HSE06 ΔSCF on r²SCAN+rVV10 geometries run on α-cristobalite SiO2(101) with 2.4 OSiMe3 and 2.4 OH per nm², O atom (in a molecule with no bond to the surface; bonded to C; accepting 2 H bonds from O) of intact adsorbed acetylacetone (enol), coverage 0.61 per nm² (remark: its lab check passed, but had no case like this; one of several forms of this termination; at best metastable, as a reacted form is lower) finished: O 1s XPS peak position on a binding-energy scale zeroed at the adsorbate-free surface's vacuum level and calibrated with one measured line = 536.87 eV, O 1s core-level shift with respect to the substrate line = -0.35 eV